Task: estimate the r2SCAN+SOC result for holes in HoWO4Cl in C2/m.
Answer: Seebeck coefficient at 600 K (doping 1e+18 per cm³) 749 μV/K, Seebeck coefficient at 600 K (doping 1e+19 per cm³) 551 μV/K, Seebeck coefficient at 600 K (doping 1e+20 per cm³) 351 μV/K and Seebeck coefficient at 600 K (doping 1e+21 per cm³) 143 μV/K

Q: What does HSE06+SOC give for hole transport in LiMg2Tl in Fm-3m?
A: The Seebeck coefficient at 600 K (doping 1e+18 per cm³) is -12 μV/K, the Seebeck coefficient at 600 K (doping 1e+19 per cm³) is -12 μV/K, the Seebeck coefficient at 600 K (doping 1e+20 per cm³) is -12 μV/K and the Seebeck coefficient at 600 K (doping 1e+21 per cm³) is -2 μV/K.

Task: estimate the r2SCAN+SOC result for hole transport in Na2HgO2 in I4/mmm.
Answer: Seebeck coefficient at 600 K (doping 1e+18 per cm³) 829 μV/K, Seebeck coefficient at 600 K (doping 1e+19 per cm³) 631 μV/K, Seebeck coefficient at 600 K (doping 1e+20 per cm³) 434 μV/K and Seebeck coefficient at 600 K (doping 1e+21 per cm³) 244 μV/K

Task: estimate the r2SCAN+SOC result for conduction-band electrons in Ba3SiS5 in Pnma.
Answer: Seebeck coefficient at 600 K (doping 1e+18 per cm³) -664 μV/K, Seebeck coefficient at 600 K (doping 1e+19 per cm³) -467 μV/K, Seebeck coefficient at 600 K (doping 1e+20 per cm³) -277 μV/K and Seebeck coefficient at 600 K (doping 1e+21 per cm³) -110 μV/K

Q: What does r2SCAN+SOC give for conduction-band electrons in Ba2TeO5 in C2/c?
A: The Seebeck coefficient at 600 K (doping 1e+18 per cm³) is -516 μV/K, the Seebeck coefficient at 600 K (doping 1e+19 per cm³) is -320 μV/K, the Seebeck coefficient at 600 K (doping 1e+20 per cm³) is -143 μV/K and the Seebeck coefficient at 600 K (doping 1e+21 per cm³) is -42 μV/K.

Q: What does r2SCAN+SOC give for electrons in NbCl4 in C2/m (remark: The undoped crystal's own electrons and holes change the coefficient by 10 μV/K or more up to 10¹⁸ per cm³ at 900 K, and the second set's often at heavier doping and lower temperature too. Those values hang on the gap, and on giving electrons and holes the same relaxation time. r2SCAN usually makes a gap too narrow. HSE06 gives these bands a gap of 2.02 eV)?
A: The Seebeck coefficient at 600 K (doping 1e+18 per cm³) is -714 μV/K, the Seebeck coefficient at 600 K (doping 1e+19 per cm³) is -516 μV/K, the Seebeck coefficient at 600 K (doping 1e+20 per cm³) is -319 μV/K and the Seebeck coefficient at 600 K (doping 1e+21 per cm³) is -130 μV/K.

Q: What does r2SCAN+SOC give for holes in Be3N2 in Ia-3?
A: The Seebeck coefficient at 600 K (doping 1e+18 per cm³) is 735 μV/K, the Seebeck coefficient at 600 K (doping 1e+19 per cm³) is 537 μV/K, the Seebeck coefficient at 600 K (doping 1e+20 per cm³) is 340 μV/K and the Seebeck coefficient at 600 K (doping 1e+21 per cm³) is 154 μV/K.

Task: estimate the HSE06+SOC result for electrons in Ca5Ga2As6 in Pbam.
Answer: Seebeck coefficient at 600 K (doping 1e+18 per cm³) -523 μV/K, Seebeck coefficient at 600 K (doping 1e+19 per cm³) -336 μV/K, Seebeck coefficient at 600 K (doping 1e+20 per cm³) -153 μV/K and Seebeck coefficient at 600 K (doping 1e+21 per cm³) -25 μV/K